Simulation summary

Formula	System	Theory	Remark	Result
clean Si(001)-2×1	reaction SiH2Cl2(g) → SiHCl2* + H* (dissociative adsorption) at neighbouring atoms of two dimers in one row (bare Ge and bare Ge), 2.36 nm² cell	rev-vdW-DF2//r²SCAN+rVV10	r2SCAN+rVV10 missed its lab check on barriers; a state with two lone dangling bonds may have a lower, spin-polarized form	activation barrier (from the adsorbed state) 0.49 eV; transition-state energy (relative to the separated reactants) 0.05 eV; reverse barrier 1.25 eV; overall barrier (largest rise from any state to a later one) 0.49 eV
H-Si(100) surface (2×1, 1 H on each dimer atom)	etch step (*O)2(*SiH)SiF + HF(g) → (*O)(*SiH)SiF2 + *OH (HF breaking the Si-O back bond; O inserted in two of its back bonds), 1.18 nm² cell	rev-vdW-DF2//r²SCAN+rVV10	r2SCAN+rVV10 missed its lab check on barriers	activation barrier (from the adsorbed state) 0.82 eV; transition-state energy (relative to the separated reactants) 0.44 eV; reverse barrier 1.02 eV
α-cristobalite SiO2(101) functionalized with 4.9 NH2 groups per square nanometer	reaction N-H* + SiH3(NiPr2) → N-SiH3* + HNiPr2 (first ligand exchange), 1.63 nm² cell	rev-vdW-DF2//r²SCAN+rVV10	r2SCAN+rVV10 missed its lab check on barriers; the surface is metastable, as it has a lower form	activation barrier (from the adsorbed state) 1.23 eV; transition-state energy (relative to the separated reactants) 0.62 eV; reverse barrier (from the adsorbed products) 1.14 eV; overall barrier (largest rise from any state to a later one, desorption included) 1.23 eV
amorphous Si3N4, surface groups: 4.3 NH2/nm² + 4.3 NH/nm²	reaction N-H* + Ru(EtCp)(dmpd) → N-Ru(EtCp)* + Hdmpd (Ru(EtCp)(dmpd) = (2,4-dimethylpentadienyl)(ethylcyclopentadienyl)ruthenium), 1.16 nm² cell	HSE06-D3(BJ)//r²SCAN+rVV10	r2SCAN+rVV10 missed its lab check on barriers; crowded by its periodic images; its edge-sharing tetrahedra may be unusually reactive; one patch of a glass that a learned potential made; the saddle may be that of another motion; the slab has a lower form	activation barrier (from the adsorbed state) 1.33 eV; transition-state energy (relative to the separated reactants) 0.24 eV